Computed values

cyclo[CH2CHCHCHCHCH] adsorbed on Si-terminated C49-TiSi2(021) (axes a < c < b) by optB88-vdW//rev-vdW-DF2 (remark: the same calculation in rev-vdW-DF2 missed its lab check; the surface itself rearranges) => reaction energy of formation from gaseous CH4 and gaseous H2 5.53 eV
isolated slab with 4 metal-atom layers built from bulk antipolar Pbca ZrO2 in the (001) orientation, Miller indices referred to a 10.1 × 5.3 × 5.1 Å cell, clean surface by r2SCAN+rVV10 (remark: not checked against measurements; it may have no barrier to the lower form; only metastable; the k-mesh can miss a band edge) => electron affinity E_vac − EC (bulk EC, avg. of both faces) 2.95 eV
Cu2O(100) with 5.6 bridging OH per nm² (a model of copper's native oxide), tricarbonyl(trimethylenemethane)ruthenium adsorbed on a full inhibitor layer of ethanol (bound by EtOH + OH* → C2H5O* + H2O; 5.6 per nm²), 1.43 nm² cell by transition-state theory on optB88-vdW//r2SCAN+rVV10 (remark: not checked against measurements; with estimated vibrations) => log10 of the molecular desorption rate constant in s⁻¹ at 150 °C 12.7
the reaction CH2CHCHCH2* + O* → CH2CHCCH2* + OH* on Ir(111) by RPBE//rev-vdW-DF2 (remark: a lower path, on which other bonds change too, may exist) => activation barrier with respect to the separately adsorbed reactants 1.65 eV
aqueous species Ga(C6H4O2)(H2O)4⁺, octahedral, singlet, ligand bound by 2 phenolic O; ligand, in any protonation state: catecholate by ωB97M-V/SMD//B3LYP-D4 with no outer waters => IAO charge on Ga 1.34 e, intrinsic atomic orbital charge on the catecholate ligand -1.24 e, mean q_IAO per H₂O ligand 0.23 e, charge of the most positive hydrogen atom in the intrinsic atomic orbital basis 0.451 e
near-interface Ge dangling-bond defect backed by one Ge and two Si at SiO2 on relaxed Si0.5Ge0.5(001), 0.9 Å into the Si0.5Ge0.5 from interface 1, total charge 0, reaction: Ge• + HF → Ge-F + H by DFT (r2SCAN) (remark: one path at one site in one model; the released atom ends up bonded, not free; the products have a lower arrangement; not checked against measurements) => activation energy for the reverse reaction, Ea,r 0.95 eV, reaction energy ΔEr (EFS − EIS) 0.27 eV
CH2C(O)CHC(CH2)O* + O* -> CH2C(O)CHC(CH)O* + OH* on Mo (111) by RPBE//rev-vdW-DF2 (remark: not checked against measurements) => reaction energy at infinite separation of the adsorbed species 0.44 eV
the gas-phase dissociative ionization e⁻ + ZnHEt → ZnEt⁺ + H + 2 e⁻ by ωB97M-V//ωB97X-D3(BJ) (remark: not checked against measurements) => 0 K thermochemical threshold energy 10.32 eV